[LDA] NiC2N2S2 (space group C2/m): energy of formation = 0.1 eV per atom [experiment: formation enthalpy 22.8 kcal/mol (298 K)]